Computed values

formula	symmetry	functional	mean atomic volume [Å³ per atom]
MgPtAu₂	I-4m2, no. 119	r2SCAN meta-GGA	16.5
C₂₆H₂₆N₂O₃S	P1, no. 1	r²SCAN+rVV10	9.1
BiSc₄Te₂Se	P2/m, no. 10	r2SCAN meta-GGA	24.6
AcFePH	P4/nmm, no. 129	r2SCAN meta-GGA	17.4